Calculated properties

Crystal & Symmetry & Case & Theory & Result \\
\hline
hexagonal Hf2CP (0001) surface & P6_3/mmc & slab: large & RPBE & ΔE_H (RPBE) -1.233 eV \\
trigonal nickel gold antimonide (NiAuSb2) & P-3m1 & (10-10) surface plane & RPA, on RPBE's structures & RPA adsorption energy of OH 0.49 eV \\
orthorhombic titanium niobium arsenide (TiNbAs) & Pnma & (101) surface plane & r2SCAN meta-GGA & workfunction 4.05 eV \\
GeSeS & P21/c & - & an optimally tuned hybrid (PBE-based) & tuned short-range Hartree–Fock exchange fraction 31.7 %; quadratic spread of the Wannier function used to tune the functional 2.34 Å² \\
K4CaBr6 & R-3c & - & r2SCAN+rVV10 & crystal density 3.06 g/cm³; energy above the convex hull of competing phases 8 meV/atom; cohesive energy 3.42 eV/atom \\
tetragonal cesium zinc bromide (Cs3ZnBr5) & I4/mcm & - & derived from HSE06, and from the study of self-trapping (r2SCAN+rVV10, with the carrier's self-interaction removed), with any spin-orbit correction & calculated band gap (including any spin-orbit correction) minus the self-trapped hole level depth 2.97 eV \\
cubic Hf-Cr compound HfCr2 & Fd-3m & - & DFT (PBEsol) & shear elastic modulus 72 GPa; elastic modulus 193 GPa \\
monoclinic ordered Hf2.5Zr1.5N & C2/m & - & r2SCAN meta-GGA & cell volume per atom 18.8 A^3/atom \\
tetragonal Zn2AsI & I-42d & - & r2SCAN+rVV10 & crystal density 5.15 g/cm³; energy above the convex hull of competing phases 4 meV/atom; cohesive energy 2.34 eV/atom \\
monoclinic ZnCu2SiTe3S & Cm & Ag-on-Zn substitution (AgZn) & the study of a defect (r2SCAN, against HSE06's band edges) & mid-gap defect formation energy in the most favourable chemical-potential limit -0.15 eV; E_form (lowest-energy defect site, midgap E_F, growth conditions favouring the defect) -0.15 eV \\
La2IrGe2 & C2/m & (001) surface & r2SCAN meta-GGA & workfunction 3.00 eV \\
C2SO4F4 & P21/c & - & r2SCAN+rVV10 & total magnetic moment per atom 0.00 μ_B/atom \\
hexagonal Rh6CaSiAs3 & P-6m2 & - & r2SCAN meta-GGA & crystal density 9.06 g/cm³; energy above the convex hull of competing phases -37 meV/atom; cohesive energy 5.19 eV/atom; density of states at the Fermi level 0.43 per eV per atom \\
WC-type zirconium monosulfide & P-6m2 & - & r2SCAN+rVV10 & crystal density 5.76 g/cm³; energy above the convex hull of competing phases -209 meV/atom; cohesive energy 6.43 eV/atom; density of states at the Fermi level 0.07 per eV per atom \\
BiMn2O6 & P-31m & - & r2SCAN+rVV10 & ΔE_f -1.81 eV/atom \\
orthorhombic sodium aluminum arsenide (Na3AlAs2) & Ibam & (141) surface plane & r2SCAN meta-GGA & E_surf 0.47 J m-2 \\
orthorhombic ordered Hf0.5Ti0.5Ge2 & Amm2 & - & r2SCAN meta-GGA & bulk modulus B 118 GPa \\
tetragonal Ta8ScY7Sr16O48 & I4/m & - & HSE06 hybrid DFT & calculated band gap with SOC 5.29 eV \\
InTa2Se4 & Imm2 & - & r2SCAN+rVV10 & total magnetic moment per atom 0.00 μ_B/atom \\
triclinic Zn7AuO16 & P-1 & - & r2SCAN meta-GGA & site magnetic moment (max.) 0.46 μ_B; spontaneous magnetization 0.00 T; energy advantage of parallel spin alignment over the best alternative arrangement -2 meV per magnetic atom \\
tetragonal Sr-Tl compound Sr5Tl3 & I4/mcm & - & r2SCAN meta-GGA & site magnetic moment (max.) 0.20 μ_B; spontaneous magnetization 0.00 T; magnitude of the spin polarization at the Fermi level 0.00 %; energy advantage of parallel spin alignment over the best alternative arrangement -16 meV per magnetic atom \\
SmMn6Ge6 & P6/mmm & - & r2SCAN meta-GGA & bulk modulus B 128 GPa \\
tetragonal Y-Zr-Pd compound YZrPd6 & P4/mmm & - & r2SCAN meta-GGA & total magnetic moment per atom 0.00 μ_B/atom \\
monoclinic RbC3O3 (rubidium rhodizonate) & C2/m & - & HSE06 hybrid DFT & calculated E_g 1.42 eV \\
cubic ordered Hg0.25Zn0.75Te & P-43m & - & derived from HSE06, and from the study of doping limits (r2SCAN+rVV10, against HSE06's band edges) & width of the Fermi-level window between the doping limits 1.63 eV \\
orthorhombic zirconium manganese silicide (ZrMnSi2) & Immm & - & r2SCAN meta-GGA & total magnetic moment per atom 0.00 μ_B/atom \\
InGeSe3 & P-31m & - & r2SCAN+rVV10 & energy to create one selenium vacancy on a crystal facet 1.38 eV \\
rhombohedral strontium calcium mercury oxide (Sr24Ca7HgO32) & R3m & NSP calculation & PBE0 & calculated E_g 3.67 eV \\
monoclinic Co-Al compound CoAl3 & C2/m & neutral Al vacancy (VAl), Al-rich conditions & r2SCAN meta-GGA & energy of formation 1.86 eV \\
CaO2 & C2/c & - & HSE06 hybrid DFT & calculated E_g 5.30 eV \\
SrBiFeTiO6 & P21 & - & r2SCAN+U & site magnetic moment (max.) 3.93 μ_B; spontaneous magnetization 0.00 T; energy advantage of parallel spin alignment over the best alternative arrangement -14 meV per magnetic atom \\
cubic Sc-Nb-Ru compound ScNbRu2 & Fm-3m & - & r2SCAN+rVV10 & ΔE_f -0.59 eV/atom \\